When a V_O^× center in CoAl2O4 in Fd-3m (28-atom cell, from the pure elements) is calculated with LDA (remark: doubtful), the energy of formation is 6.48 eV.

When a Mo_W^× center in ordered W0.5Mo0.5 in P4/mmm (under +0.75% of biaxial strain in the (001) plane, 32-atom cell, W-rich) is calculated with PBE, the energy of formation is 0.06 eV.

When a V_S^× center (site 2 of 3) in alpha-Al2S3 (30-atom cell, Al-rich) is calculated with r²SCAN (remark: doubtful: it includes the strain energy of another functional's geometry), the energy of formation is 1.22 eV.

We ran LDA on a neutral In-on-Al antisite in InGaAl2Sb4 in I-42m (32-atom cell, from the pure elements) and found that its energy of formation is 0.24 eV.

We ran PBEsol on a V_Co^× center in B20 CoSi in P213 (32-atom cell, Si-rich) and found that its energy of formation is 0.16 eV.

We ran PBE on a V_N^× center in AlBN2 in P-4m2 (under -1.2% of biaxial strain in the (001) plane, 64-atom cell, from the pure elements) (remark: doubtful: it includes the strain energy of another functional's geometry) and found that its energy of formation is 3.84 eV.

When a Cu_Ta^× center in TaCu in R-3m (32-atom cell, Cu-rich) is calculated with PBE, the energy of formation is 0.43 eV.

We ran PBEsol on a V_Ag^× center (2-fold site) in AgO in I41/a (32-atom cell, Ag-rich) and found that its energy of formation is 1.10 eV.

We ran SCAN on a V_Ge^× center (site 3 of 4) in ordered Si0.375Ge0.625 in Pmm2 (under +0.75% of biaxial strain in the (100) plane ({110} on the underlying cubic axes), 32-atom cell, Ge-rich) (remark: doubtful: it includes the strain energy of another functional's geometry) and found that its energy of formation is 3.72 eV.

We ran r²SCAN on a neutral O interstitial in Ba2CuO2Cl in R-3m (24-atom cell, from the pure elements) (remark: doubtful: it includes the strain energy of another functional's geometry) and found that its energy of formation is -0.91 eV.

When a V_N^× center (next to 2 In and 4 Y) in YInN2 in P4/mmm (32-atom cell, from the pure elements) is calculated with PBEsol, the energy of formation is 2.12 eV.

When a neutral O interstitial in Mg2SiGeO6 in Cm (30-atom cell, from the pure elements) is calculated with PBE, the energy of formation is 1.03 eV.

We ran PET-OMAD-S (machine-learned potential) on a neutral Cd vacancy in Ag3Cd in P63/mmc (24-atom cell, Ag-rich) and found that its energy of formation is 1.11 eV.

When a V_N^× center (site 4 of 4) in Sc5InN6 in Cmmm (24-atom cell, from the pure elements) is calculated with PBE, the energy of formation is 1.77 eV.

When a V_Sc^× center in rock-salt ScN (32-atom cell, N-rich) is calculated with MACE-MPA-0 (machine-learned potential), the energy of formation is 4.56 eV.

When a V_N^× center (next to 6 Sc) in ordered Sc0.6In0.4N in R-3m (30-atom cell, from the pure elements) is calculated with optB88-vdW (remark: doubtful: it includes the strain energy of another functional's geometry), the energy of formation is 4.35 eV.

When a Ge_Si^× center in ordered Si0.5Ge0.5 in C2/c (32-atom cell, Ge-rich) is calculated with PBEsol, the energy of formation is 0.27 eV.

When a H_i^× center in TiO2 in P3121 (27-atom cell, O-rich) is calculated with r²SCAN+D3(BJ)-ATM (remark: doubtful: it includes the strain energy of another functional's geometry), the energy of formation is 1.13 eV.

We ran PET-OMAD-S (machine-learned potential) on a Sb_Al^× center in InAlNSb in P3m1 (36-atom cell, from the pure elements) and found that its energy of formation is 1.82 eV.

We ran PET-OMat-S+D3(BJ) (machine-learned potential) on a V_S^× center (next to 3 W) in WCrS2Se2 in P3m1 (24-atom cell, from the pure elements) and found that its energy of formation is 3.66 eV.

We ran PBEsol on a Te_Zn^× center in ordered ZnTe0.75S0.25 in P-43m (32-atom cell, from the pure elements) and found that its energy of formation is 2.66 eV.

We ran AM05 on a V_Al^× center (10-fold site) in La3Al11 in C2/m (28-atom cell, Al-rich) (remark: doubtful: it includes the strain energy of another functional's geometry) and found that its energy of formation is 1.26 eV.

We ran PBEsol on a V_Zn^× center (next to 3 Se and 1 Te) in Zn2HgSeTe2 in P3m1 (24-atom cell, from the pure elements) and found that its energy of formation is 1.85 eV.

We ran PBE on a neutral Hf vacancy (site 2 of 2) in Hf3ZrO8 in Amm2 (24-atom cell, from the pure elements) (remark: doubtful) and found that its energy of formation is 16.05 eV.

When a V_K^× center in perovskite KMgF3 (40-atom cell, from the pure elements) is calculated with PBEsol, the energy of formation is 6.55 eV.

When a C_i^× center in AlCu in R-3m (32-atom cell, Al-rich) is calculated with PBEsol (remark: doubtful: it includes the strain energy of another functional's geometry), the energy of formation is 1.69 eV.

We ran PBE on a neutral Ga vacancy in GaF3 in R-3c (32-atom cell, F-rich) and found that its energy of formation is 3.28 eV.

We ran r²SCAN+D3(BJ)-ATM on a Ba_i^× center in Ba2IrO4 in I4/mmm (35-atom cell, from the pure elements) and found that its energy of formation is 1.85 eV.

We ran SCAN on a Ti_Ba^× center in tetragonal BaTiO3 in P4mm (40-atom cell, from the pure elements) (remark: doubtful: it includes the strain energy of another functional's geometry) and found that its energy of formation is 2.58 eV.

When a V_Ni^× center (10-fold site) in Th2Ni17 in P63/mmc (38-atom cell, Th-rich) is calculated with r²SCAN, the energy of formation is 1.36 eV.

When a Hf_Zr^× center in ordered Zr0.5Hf0.5O2 in P-4m2 (under +1% of biaxial strain in the (001) plane, 24-atom cell, from the pure elements) is calculated with SevenNet-0 (machine-learned potential), the energy of formation is -0.62 eV.

We ran LDA on a V_As^× center (site 2 of 2) in Cu6Hg3As4S12 in R3 (25-atom cell, from the pure elements) (remark: doubtful: it includes the strain energy of another functional's geometry) and found that its energy of formation is 1.82 eV.